Pb2ZnF6 (#139) was studied in HSE06+BSE, where its median energy of the optical transitions equals 8.128 eV.